| Crystal | Space group | System | Theory | Remark | Result |
|---|---|---|---|---|---|
| HfO₂ in the polar orthorhombic Pca2_1 structure doped with Sn at 3.12% of cation sites and containing uncompensated O vacancies at 3.12% of O sites | - | all stresses relaxed to zero, one SQS model Hf₃₁SnO₆₂, homogeneous (not domain-wall) switching with polar and spacer layers swapped | HSE06 on r2SCAN+rVV10 geometries | another path to the same state is lower | calculated band gap (at the transition state) 2.84 eV |
| clean Ti-terminated TiN(111) surface with an adsorbed Ni_5 cluster | - | putative global minimum, unreacted with the surface | r2SCAN+rVV10 | this method missed its lab check; the slab's magnetism may be an artefact | energy per atom relative to the bulk metal 0.04 eV; binding energy per atom against free atoms (positive if bound) 4.81 eV; energy to split into adsorbed clusters of 3 and 2 atoms 0.62 eV |
| wurtzite-structure AlN containing 16.7 at.% magnesium and 16.7 at.% titanium relative to total cations | - | (0001) film, +2% biaxial strain, one Al₃₂Mg₈Ti₈N₄₈ SQS | LDA | the same calculation in r2SCAN+rVV10 missed its lab check | electromechanical coupling kt² 30.3 % |
| bare, unpassivated (10-10) AlN | - | O atom (bonded to H and O; donating an H bond to N) of intact adsorbed H2O2, θ = 1.08 nm⁻² | PBEsol ΔSCF on r2SCAN+rVV10 geometries | not checked against measurements; at best metastable, as a reacted form is lower; less sure, as electrons probably drifted into a level that the hole pulls down | core-level O 1s binding-energy shift (relative to O bonded to H and O in gaseous H2O2) -3.81 eV |
| clean Mo(110) surface | - | reaction Mo(C6H6)2 → C12H11Mo* + H* (by C-H scission) at a full inhibitor layer of (dimethylamino)trimethylsilane (bound by SiMe3(NMe2) → SiC5H14N* + ½ H2; 2.0 per nm²), cell footprint 1.54 nm², gas pressure set to 10 Pa | transition-state theory on rev-vdW-DF2//r2SCAN+rVV10 | not checked against measurements; a structure isn't fully relaxed; an unconfirmed saddle; assumes that the H is carried off; the inhibitors move aside, over an unknown barrier; with estimated vibrations | log10 of the net rate per site in s⁻¹, ignoring competing reactions (150 °C) -5.1; log10 of the net rate per site in s⁻¹, ignoring competing reactions (250 °C) -4.3; log10 of the net rate per site in s⁻¹, ignoring competing reactions (350 °C) -3.7 |
| MgO | Fm-3m | S on O's site, net spin 0 μB at charge +2 and 1 μB at charge +1 | r2SCAN | the spin is unsure; one charge would lose its carrier to a band; such values missed their lab check | relaxation energy (charge +1, from the geometry of charge +2) 3.59 eV |
| zincblende AlN with 25% In cation substitution | - | relaxed lattice parameters and positions (zero stress), one Al₃₆In₁₂N₄₈ SQS, no configurational averaging | HSE06 on r2SCAN+rVV10 geometries | not checked against measurements | highest filled level relative to the wurtzite phase's (aligned at the anions) 0.02 eV; lowest empty level relative to the wurtzite phase's (aligned at the anions) -0.20 eV |
| wurtzite-structure GaN containing 8.33 at.% calcium and 8.33 at.% titanium relative to total cations | - | zero pressure, one Ga₄₀Ca₄Ti₄N₄₈ SQS, single-domain state | LDA | not checked against measurements | elastic constant C11 306 GPa; elastic constant C12 138 GPa; elastic constant C13 112 GPa; elastic constant C33 309 GPa; elastic constant C44 79 GPa |
| free-standing ZrO₂ slab (parent phase: polar orthorhombic Pca21, orientation: (001), cation layers: 4) | - | [001] polar axis, fluorine replacing oxygen 2 for 1, 2 O replaced per 27 Å² on each face, face polarity from the unrelaxed cut | r2SCAN+rVV10 | not checked against measurements; the film left that phase as it relaxed, and what it became depends on the search | mean bond length of F bound to 2 cations (at the polarization's positive face) 2.12 Å; mean Bader charge of F bound to 2 cations (at the polarization's positive face) -0.75 e; mean bond length of O bound to 3 cations (at the polarization's positive face) 2.08 Å; mean Bader charge of O bound to 3 cations (at the polarization's positive face) -1.29 e |
| the gas-phase reaction GaMe3(C2H4) → GaMe3 + C2H4 | - | - | ωB97M-V//PBE0-D3(BJ) | this method missed its lab check; a ligand is only loosely held | bond dissociation enthalpy at 298 K 23.2 kJ/mol; Gibbs energy of reaction at 298 K and 1 bar -16 kJ/mol; Gibbs energy of reaction at 500 K and 1 bar -42 kJ/mol; Gibbs energy of reaction at 700 K and 1 bar -67 kJ/mol |
| InGaZnO₄ in non-crystalline form | - | reaction In-O + H2O → In-OH + H-O of one molecule with one In-O bond, at one 2.09 Å bond picked as typical, with the attacked In bonded to 5 O, and the leaving O to 1 Ga, 1 Zn and 1 In at angles of 102° and 137° to the bond | r2SCAN+rVV10 | a learned potential made the glass; other bonds change too; the attacked bond doesn't fully break; the search may have missed a lower form | zero-point correction to the reaction energy (from the free gas and the empty glass) 0.13 eV |
| amorphous In₂O₃ capped with amorphous HfO₂ | - | Hf atom (bonded to 6 O at 1.94 to 2.49 Å; 3.0 Å from the defect's centre; 0.6 Å into the amorphous HfO2 from the interface) at an O vacancy with added 2 H (charge +4; 2.1 Å into the amorphous In2O3 from the interface) in a stack | r2SCAN ΔSCF on HSE06 geometries | atoms' shifts narrowly missed their lab check; one small model of the interface; the passivant doesn't stay bonded at the defect; the frozen core made Hf's shifts 21% too large in test molecules | core-level Hf 4f binding-energy shift (relative to the mean line inside the amorphous HfO2 without the defect) 0.87 eV |